Calculations on a 5-layer stack of WSe2 in AbA BaB AbA BaB AbA stacking (sites lettered from the bottom, anions in capitals) with optB86b-vdW (remark: not checked against measurements; sensitive to the choice of valence shells) yield an interlayer binding energy E_b per interface of 25.43 meV Å⁻².
With optB86b-vdW, we obtain for a 5-layer stack of MoS₂ in AbA BcB CaC AcA CaC stacking (bottom-up stacking notation, uppercase anions) (remark: not checked against measurements; this method probably binds layers somewhat too strongly) an interlayer binding energy E_b per interface of 25.29 meV Å⁻².